crystal & symmetry & system & observed & method & remark & result \\
\hline
Ti5In6 & #12 & - & - & HSE06 & - & density of electronic states g(E) within roughly 0.4 eV on either side of the Fermi level 0.483 states/eV per atom \\
Nb4Co3 & #191 & - & - & LDA & - & density of electronic states g(E) within roughly 0.4 eV on either side of the Fermi level 1.099 states/eV per atom \\
SrPt4In & F-43m & - & - & HSE06 & - & density of electronic states g(E) within roughly 0.4 eV on either side of the Fermi level 0.278 states/eV per atom \\
MnCo2Sn & #225 & - & ordered moment 4 μB (L2_1, for Mn) & LDA & - & density of electronic states g(E) within roughly 0.4 eV on either side of the Fermi level 0.525 states/eV per atom; largest local magnetic moment (spin contribution) 3.027 Bohr magnetons \\
Ba3Ca3Mg2 & #12 & - & - & HSE06 & - & density of electronic states g(E) within roughly 0.4 eV on either side of the Fermi level 0.905 states/eV per atom \\
Pt2Cu & P3m1 & neutral Pt-on-Cu antisite (next to 3 Cu and 9 Pt), 36-atom cell & - & HSE06 & - & density of electronic states g(E) within roughly 0.4 eV on either side of the Fermi level 0.539 states/eV per atom \\
TaNbMoMn & #99 & point defect Cr(Mn), 1 in 8 & - & r2SCAN+rVV10 & - & density of electronic states g(E) within roughly 0.4 eV on either side of the Fermi level 0.637 states/eV per atom \\
MgRh2PdB & #123 & neutral point defect Pd(Rh), 30-atom cell & - & PBEsol & - & density of electronic states g(E) within roughly 0.4 eV on either side of the Fermi level 0.702 states/eV per atom \\
CrFeRh14 & #123 & - & - & r2SCAN & doubtful & density of electronic states g(E) within roughly 0.4 eV on either side of the Fermi level 1.156 states/eV per atom; spin polarisation in the vicinity of the Fermi level 6.89 %; largest local magnetic moment (spin contribution) 3.421 Bohr magnetons \\
Mg4Y5Ag & #123 & point defect La(Y) (site 3 of 3), 1 in 20 & - & r2SCAN+SOC & - & density of electronic states g(E) within roughly 0.4 eV on either side of the Fermi level 0.931 states/eV per atom \\
TiTa2Nb3C3 & #146 & - & - & r2SCAN & - & density of electronic states g(E) within roughly 0.4 eV on either side of the Fermi level 0.510 states/eV per atom \\
Nb3AlC & #63 & - & - & r2SCAN & - & density of electronic states g(E) within roughly 0.4 eV on either side of the Fermi level 0.431 states/eV per atom \\
CaPdIn & #157 & - & - & r2SCAN+SOC & - & density of electronic states g(E) within roughly 0.4 eV on either side of the Fermi level 0.471 states/eV per atom \\
Ba2TiTaO6 & #225 & point defect Mo(Ta), 1 in 4 & - & PBEsol & doubtful: the cell isn't fully relaxed & density of electronic states g(E) within roughly 0.4 eV on either side of the Fermi level 0.235 states/eV per atom; total spin magnetic moment of the cell 0.000 Bohr magnetons; largest local magnetic moment (spin contribution) 0.000 Bohr magnetons \\
güggenite (MgCu2O3) & - & - & - & PBEsol & - & density of electronic states g(E) within roughly 0.4 eV on either side of the Fermi level 0.351 states/eV per atom \\
Zr2TaSe4STe & #8 & - & - & r2SCAN+D3(BJ) & - & density of electronic states g(E) within roughly 0.4 eV on either side of the Fermi level 0.371 states/eV per atom; G_VRH 23.25 GPa; aggregate Young's modulus Y (VRH) 56.53 GPa; ΔH_mix relative to Zr2TaSe5Te (Cm) and Zr2TaS5Te (Cm) 2.655 meV/atom; isotropic Poisson ratio (VRH) 0.216 \\